DFT results

We ran HISS on an isolated sheet of rhombohedral Ti2PSe2 (R-3m) (2 monolayers) and found that its theoretical energy gap is 0.00 eV.

We ran r²SCAN on the monoclinic Y6Sb5Se (010) surface (C2/m) (d_slab = 19.2 Å) and found that its density of states within about 0.2 eV of the Fermi energy is 0.273 states/eV per atom.

When the (100) surface of Mn2Fe5Al (I4/mmm) (5.8 Å film) is calculated with GGA-PBEsol (remark: doubtful), the density of states within about 0.2 eV of the Fermi energy is 1.232 states/eV per atom, the spin polarization near the Fermi level is 3.85 % and the largest local spin magnetic moment μ_spin is 2.568 μ_B.

We ran HSE on a substitutional boron impurity at the carbon site (next to 2 Ta, 1 W and 3 Zr) in triclinic Zr3Ta2WC6 (P1) (1/18 substitution) (remark: doubtful: the cell isn't fully relaxed) and found that its density of states within about 0.4 eV of the Fermi energy is 0.244 states/eV per atom.

We ran r2SCANh on trigonal Mg2Cd4S3Se3 (P3m1) and found that its theoretical widest band gap in the vicinity of the Fermi level is 2.133 eV and its theoretical energy gap between occupied and unoccupied states is 2.133 eV.

When tetragonal Mg5Sc3 (I4/mmm) is calculated with GGA-PBEsol, the elastic stiffness constant C33 is 58.07 GPa, the elastic stiffness constant C44 is 51.98 GPa, the νH is 0.270, the vL (polycrystal) is 5.938 km/s, the S-wave velocity of the polycrystalline material is 3.335 km/s and the Debye temperature ΘD from the average sound velocity is 391.9 K.

When a neutral Al interstitial in In4GaAlAs6 (Pm) (24-atom cell) is calculated with r²SCAN, the max. displacement of host atoms is 2.577 Å.

When the orthorhombic GaVO4 (110) surface (Cmcm) (d_slab = 13.8 Å) is calculated with vdW-DF-C09, the ionization potential (IP) is 4.15 eV.

When rhombohedral Sc4Rh2CoPd (R-3m) is calculated with GGA-PBEsol (remark: without LO-TO splitting), the highest phonon wavenumber at q = 0 (without LO–TO splitting) is 271 cm^-1.

When a neutral gallium vacancy defect (8-fold site) in tetragonal Sr2MgPt4Ga3 (P-4m2) (supercell size: 40 atoms) is calculated with r²SCAN, the density of states within about 0.4 eV of the Fermi energy is 0.405 states/eV per atom.

We ran r²SCAN on the tetragonal RhPtCu4 (101) surface (P4/mmm) (d_slab = 10.5 Å) and found that its surface formation energy is 1.92 J m⁻².

We ran HSE on trigonal FrAu3Se2 (P-3m1) and found that its theoretical widest band gap in the vicinity of the Fermi level is 2.827 eV and its theoretical energy gap between occupied and unoccupied states is 2.827 eV.

We ran HSE on the (010) surface of Nb2Te3 (C2/m) (5.5 Å film) (remark: doubtful: it includes the strain energy of another functional's geometry) and found that its surface formation energy is 0.75 J m⁻².

We ran r²SCAN on Zn15In (P-6m2) and found that its density of states within about 0.4 eV of the Fermi energy is 0.195 states/eV per atom.

We ran GGA-PBEsol on BaSr3O8 (Fmmm) and found that its energy relative to the composition-weighted average of SrO2 and BaO2 in their Immm forms is 7.766 meV/atom.

We ran r²SCAN on trigonal Fe2Ni7 (P-31m) and found that its density of states within about 0.4 eV of the Fermi energy is 0.881 states/eV per atom, its spin polarization near the Fermi level is -66.94 % and its largest local spin magnetic moment μ_spin is 3.001 μ_B.